r²SCAN+rVV10 with HSE06 band edges run on cubic ZnSe(100) covered by cubic SrTiO₃(100), coincidence cell 2 finished: valence band discontinuity ΔEv (positive if higher in SrTiO₃) = -1.57 eV, conduction band discontinuity ΔEc (positive if higher in SrTiO₃) = -0.572 eV